## amorphous Al2O3/amorphous In3GaZn2O8 heterostructure, O atom (bonded to 1 Al at 1.76 Å and 2 In at 2.06 to 2.09 Å; 2.9 Å from the defect's centre; 2.2 Å into the amorphous In3GaZn2O8 from the interface) at an O vacancy with added S (charge 0; 0.4 Å into the amorphous Al2O3 from the interface) in a stack
r2SCAN ΔSCF on HSE06 geometries results
remark: atoms' shifts narrowly missed their lab check; one small model of the interface; includes a wider rearrangement of the stack
O 1s chemical shift from the average binding energy in the bulk-like region of the amorphous In3GaZn2O8 in the absence of the defect: 0.21 eV

## reaction Ru(chd)(CO)3(g) + 1/3 O3(g) → Ru(s) + C6H6(g) + 3 CO(g) + H2O(g), chd: 1,3-cyclohexadiene
optB88-vdW//rev-vdW-DF2 results
remark: this method missed its lab check, putting depositions too far uphill
electronic reaction energy ΔEr: -0.36 eV
reaction free energy at 200 °C with each gas at 1 bar: -3.09 eV
reaction free energy at 300 °C with each gas at 1 bar: -3.61 eV
reaction free energy at 400 °C with each gas at 1 bar: -4.13 eV

## monoclinic Ga2O3, pair made of Ti incorporated on the Ga sublattice and Li incorporated on the Ga sublattice (TiGa–LiGa), charge +2, spin 3/2, on the Ga site with 4 O at a mean 1.84 Å and the Ga site with 6 O at a mean 2.00 Å, about Cs symmetry, nucleus: Ti with 6 O at 1.88 to 2.13 Å, part of the defect, 3.65 Å from the atom with the most spin
r2SCAN on HSE06 geometries results
remark: not checked against measurements; the ground state is unsure; the sign means little, as η is near 1
quadrupole coupling constant eQV_zz/h for titanium-47: 29.6 MHz

## Al3 Ga1 P4 (space group P-43m), Ag incorporated on the Ga sublattice (AgGa), alloy with ordered site occupancies
r2SCAN with HSE06 band edges results
upper limit of the stable charge-state range: 1 e
minimum stable charge q_min: -2 e